Calculated properties

Compound & Space group & Case & Theory & Remark & Result \\
\hline
the reaction N2H4* → 2 NH2* on Rh(111) precovered with 7.9 NH per nm² & - & 1.01 nm² cell & r2SCAN+rVV10//rev-vdW-DF2 & not checked against measurements; the layer rearranges into a higher form than its reference, and a lower one may exist; the slab's lower magnetic state isn't used & reaction energy E_rxn, non-interacting separate adsorbates -0.46 eV \\
t-phase HfO2 (space group P42/nmc) with 12.5 cation% Sc and 12.5 cation% Nb & - & stress-free, one quasi-random Hf24Sc4Nb4O64 cell & HSE & not checked against measurements; the tetragonal cell is distorted, and is tetragonal only on average & mean electronic dielectric constant 4.53 \\
the reaction W(C2H5)F2* → W(C2H5)F* + F* on W(110) & - & - & harmonic transition-state theory on rev-vdW-DF2 & this method missed its lab check on barriers & log10 k_fwd (s⁻¹) at 200 °C 10.2; log10 k_fwd (s⁻¹) at 300 °C 10.8; log10 k_fwd (s⁻¹) at 400 °C 11.2; log10 of the reverse rate constant in s⁻¹ at 300 °C, per site at unit coverages 9.3 \\
silicon-I & - & substitutional Cr dopant, net spin 2 μB at charge 0 and 3 μB at charge -1 & DD-r2SCAN & may be a broken-symmetry spin state; such values missed their lab check & lattice relaxation energy in charge state 0, starting from the relaxed structure of charge state -1 0.15 eV; Huang–Rhys factor for lattice relaxation after the charge-state change -1 → 0, evaluated in charge state 0 9.4; effective phonon energy ħΩ in charge state 0, along the 0/-1 configuration coordinate 16 meV; lattice relaxation energy in charge state -1, starting from the relaxed structure of charge state 0 0.14 eV; Huang–Rhys factor for lattice relaxation after the charge-state change 0 → -1, evaluated in charge state -1 8.9; effective phonon energy ħΩ in charge state -1, along the 0/-1 configuration coordinate 15 meV \\
polar orthorhombic (Pca21) HfO2 with Ga on 12.5% of the cation sites and Nb on 12.5% of the cation sites & - & stress-free, one quasi-random Hf24Ga4Nb4O64 cell, single domain, axis 1 the long one and 3 along the polarization as counted from fluorite & r²SCAN & not checked against measurements; functionals disagree widely & e33 -2.84 C/m2 \\
bare NiO(100) & - & etch step ClF3(g) → ClF2 (on 2 Ni) + F (on 1 Ni) (ClF3 breaking its Cl-F bond), 1.38 nm² cell & rev-vdW-DF2//r2SCAN+rVV10 & not checked against measurements; no Hubbard U & reaction energy from the separated reactants to the product -4.09 eV \\
gaseous Al(OAc)3 & - & name: tris(acetato)aluminium & binary-encounter-Bethe (BEB) theory on Hartree-Fock orbitals with an ωB97M-V threshold & not checked against measurements & electron-impact TICS at 12 eV 0.113 Å²; electron-impact TICS at 15 eV 0.972 Å²; electron-impact TICS at 20 eV 4.61 Å²; electron-impact TICS at 30 eV 11.8 Å²; electron-impact TICS at 50 eV 19.0 Å²; electron-impact TICS at 70 eV 21.4 Å² \\
aqueous cleavage of the Si-O bond of Si(CH3)3-OSiH3 (a cluster model of a low-k organosilicate) by HF with acetic acid & - & 3 further explicit waters, etchant at 1 mol/L, its parts already together, direct path with no adduct & LC-ωPBE-D3(BJ)/SMD//B3LYP-D4 & this method missed its lab check; the change with temperature is unreliable & log10(k_Eyring/s⁻¹) per bond at 80 °C with 1 mol/L pre-associated etchant -2.7 \\
gaseous LaCl3(NH3) & - & name: amminetrichlorolanthanum & ωB97M-V without VV10//ωB97X-D3(BJ) & - & permanent electric dipole moment 3.21 D \\
MoCl5 on the Si-terminated (110) surface of Mo3Si & - & - & optB88-vdW//rev-vdW-DF2 & the same calculation in rev-vdW-DF2 missed its lab check on binding energies & harmonic ΔG_ads at 200 °C, 10 Pa -2.17 eV; harmonic ΔG_ads at 300 °C, 10 Pa -1.87 eV; harmonic ΔG_ads at 400 °C, 10 Pa -1.58 eV \\
isolated neutral F–Kr atom pair & - & lowest electronic state found, relative to the separate atoms & scalar-relativistic PBE0 & not checked against measurements & interaction energy at a separation of 0.15 Å 10735.3 eV; interaction energy at a separation of 0.2 Å 6246.9 eV; interaction energy at a separation of 0.25 Å 3997.8 eV; interaction energy at a separation of 0.3 Å 2634.0 eV; interaction energy at a separation of 0.35 Å 1792.6 eV; interaction energy at a separation of 0.4 Å 1259.4 eV \\
germanium substituting for tin in a free-standing black-phosphorus-like puckered SnSe monolayer & - & - & r2SCAN+rVV10 & a lower bound, as the guest's own compounds aren't counted; not checked against measurements & formation energy at q = 0 under tin-rich conditions with diamond-cubic germanium as the Ge source 0.52 eV; formation energy at q = 0 under selenium-rich conditions with diamond-cubic germanium as the Ge source -0.13 eV \\
CH2C(CH2)CHO(ads) → CH2C(CH2)CO(ads) + H(ads) on the Ru(0001) surface & - & - & rev-vdW-DF2 & this method missed its lab check & E_TS − E_IS, with the adsorbed reactant as initial state 0.33 eV \\
aqueous conversion of [BiF2(OH)(H2O)2] (distorted square pyramidal, singlet) to [BiF2(OH)] (trigonal pyramidal, singlet) & - & balanced by liquid water & LC-ωPBE-D3(BJ)/SMD//B3LYP-D4 with no outer waters & not checked against measurements & standard Gibbs free energy change at 25 °C -12.5 kJ/mol \\
reaction Mo(N(CH3)2)2N* + H* → Mo(N(CH3)2)N* + HN(CH3)2* on Mo/N-terminated β-Mo2N(001) & - & - & harmonic transition-state theory on r2SCAN+rVV10//rev-vdW-DF2 & the same calculation in rev-vdW-DF2 missed its lab check on barriers; the saddle is only one stage's, and another may be higher; DFT didn't follow the whole path & log10 of the forward rate constant in s⁻¹ at 200 °C, per site at unit coverages -4.6; log10 of the forward rate constant in s⁻¹ at 300 °C, per site at unit coverages -1.5; log10 of the forward rate constant in s⁻¹ at 400 °C, per site at unit coverages 0.7; log10 of the reverse rate constant in s⁻¹ at 300 °C, per site at unit coverages 5.7 \\
α-alumina & - & F interstitial defect, charge -1, no free-carrier scattering, averaged over directions & r2SCAN + T-matrix and Boltzmann transport & this method missed its lab check on dopants that give free carriers; the defect's scattering is probably a little low & defect concentration for a 10% reduction in lattice thermal conductivity at room temperature 5e+19 per cm³; defect concentration for a 50% reduction in lattice thermal conductivity at room temperature 9.7e+20 per cm³ \\
gaseous triethylgallium (GaEt3) & - & Ga atom (bonded to 3 C), isolated molecule & PBEsol ΔSCF on r2SCAN+rVV10 geometries & its lab check passed, but lacked some of these elements & Ga 2p3/2 binding energy minus that of Ga bonded to 3 C in gaseous trimethylgallium -0.41 eV \\
anatase titanium dioxide & I4_1/amd, no. 141 & Ge replacing Ti, in the growth that favours it most, with chemical potentials relative to the elements of -3.25 eV for Ge and -7.8 eV for Ti & r2SCAN with HSE06 band edges + a polaron self-interaction correction & not checked against measurements & E_form at the VBM (q = +1) -0.21 eV \\
tetragonal YRh2Si2 & I4/mmm, no. 139 & - & r2SCAN with spin–orbit coupling + Boltzmann transport & the same calculation in r2SCAN missed its lab check & electron-phonon resistivity at 373 K along [100] 33.6 μΩ-cm; ρ_ph along the c axis at 373 K 15.7 μΩ-cm; phonon-limited electrical resistivity at 373 K, averaged over directions 24.3 μΩ-cm \\
gaseous Hf(SiH3)Cl3 & - & name: trichloro(silyl)hafnium & binary-encounter-Bethe (BEB) theory on Hartree-Fock orbitals with an ωB97M-V threshold & not checked against measurements; Hartree-Fock's electronic state may differ from DFT's & electron-impact TICS at 70 eV 16.8 Å²; electron-impact TICS at 100 eV 16.0 Å²; electron-impact TICS at 200 eV 12.3 Å²; electron-impact TICS at 500 eV 7.05 Å²; electron-impact TICS at 1000 eV 4.23 Å² \\
an isolated pair of neutral H and Au atoms & - & lowest electronic state found & scalar-relativistic r2SCAN & - & HOMO energy at 0.07 Å -6.86 eV; HOMO energy at 0.1 Å -6.87 eV; HOMO energy at 0.125 Å -6.87 eV; HOMO energy at 0.15 Å -6.87 eV; HOMO energy at 0.2 Å -6.88 eV; HOMO energy at 0.25 Å -6.91 eV \\
an extra Mo atom in amorphous HfAl2O5 & - & charge +2, mean over cells' lowest sites & r²SCAN & a learned potential made the glass & Bader charge of Mo 1.42 e; total spin moment M_tot 4 μ_B \\
single Sn atom on freestanding pristine monolayer 1T-PtS2 & - & at its deepest site & r2SCAN+rVV10 & - & distance from the sheet's mid-plane 0.87 Å; Bader charge of Sn 1.54 e; Sn magnetic moment (Hirshfeld) 0.00 μ_B; total spin moment M_tot 0 μ_B; shortest Sn-S distance 2.41 Å; shortest Sn-Pt distance 2.46 Å \\
amorphous oxide with a metal composition of In:Ga:Zn = 2:1:3 & - & O atom (neighbours Zn at 2.03 Å (which has 4 O), Zn at 2.09 Å (4 O), In at 2.20 Å (4 O), In at 2.20 Å (6 O); 4.89 Å from the defect) at an O vacancy holding one H (charge 0; as H on metal; the missing O was bonded to 2 In and 1 Zn; nearest metals Zn at 1.8 Å, In at 2.1 Å, In at 2.3 Å, In at 3.4 Å and Zn at 3.4 Å) & LAK on r2SCAN geometries & a learned potential made the glass; it may ionize in a larger cell; this form is never the stable one in HSE06 & integrated s spin density within the atom's PAW sphere 0.006 electrons; l = 1 projected spin population in the atom's PAW augmentation sphere 0.056 electrons \\
nickel adatom on graphene & - & - & r2SCAN+rVV10 & - & d_TS(ad–C), shortest, lowest-barrier hop 1.91 Å; height above the topmost atom of the clean surface at the saddle point of the lowest-barrier hop 1.85 Å; Bader partial charge at the lowest-barrier hop's transition state 0.37 e; adatom local spin magnetic moment, magnitude, by Hirshfeld analysis at the saddle of the minimum-barrier hop 0.00 μ_B \\
adsorbed SiCl4 on the hydroxylated (001) surface of monoclinic HfO2, with 7.6 bridging OH groups per nm² & - & coverage 0.95 per nm², intact & HSE06-D3//r2SCAN+rVV10 & not checked against measurements & adsorption energy (negative if bound) -1.89 eV \\
gamma′-Cu3Al & - & with the a axis shorter than b & r2SCAN with spin–orbit coupling & not checked against measurements & A_FS (sum of spin-up and spin-down) 39.7 Å⁻²; average Fermi velocity 10.5 ×10⁵ m/s; Fermi-level DOS per atom 0.310 states/(eV atom) \\
dissociative ionization of gaseous CF3OH to CF3⁺ + OH + 2e⁻ by electron impact & - & parent molecule: trifluoromethanol & r2SCAN-D4//ωB97X-D3(BJ) & - & thermochemical onset at 0 K 13.73 eV \\
orthorhombic Rh5Si3 & Pbam, no. 55 & - & r2SCAN+rVV10//rev-vdW-DF2 & - & Δ_fH at T = 298 K within the harmonic approximation -0.780 eV per atom \\
NH2/NH-terminated amorphous Si3N4 (4.3 NH2/nm², 4.3 NH/nm²) & - & RuO4 adsorbed on a full inhibitor layer of pivalic acid (bound by tBuCOOH + NH2* → C5H9O2* + NH3; 3.4 per nm²), less one molecule per cell,, 1.16 nm² cell & transition-state theory on optB88-vdW//r2SCAN+rVV10 & not checked against measurements; one patch of a glass that a learned potential made; the slab has a lower form; with estimated vibrations & E_a(molecular desorption, 250 °C) in the Arrhenius rate law 0.71 eV; 150 °C rate constant for desorption as the intact molecule, as log10(k/s⁻¹) 6.9; 250 °C rate constant for desorption as the intact molecule, as log10(k/s⁻¹) 8.6; 350 °C rate constant for desorption as the intact molecule, as log10(k/s⁻¹) 9.6 \\
gas-phase reaction Hf(MeCp)2(CH3)2 + Si(OH)(NH2)3 → Hf(OSi(NH2)3)(MeCp)(CH3)2 + MeCpH & - & second reactant: a molecular model of a silanol on nitride; surface modeled: silicon nitride; MeCpH: 1-methylcyclopentadiene & ωB97X-D3(BJ) & - & R_H–O (reacting bond in reactant 2) 0.96 Å; Mayer bond index for the H-O bond that reacts in the second reactant 0.94 \\
gaseous NbF5 in the saturated vapor over solid Nb4F20 & - & molecular crystal, space group C2/m, 1 formula unit per primitive cell & PBE0-D4//rev-vdW-DF2 & the same calculation in rev-vdW-DF2 missed its lab check on differences between like compounds; melting and decomposition are ignored & equilibrium mole fraction at the temperature corresponding to a vapor pressure of 1 mmHg 0.0044 \\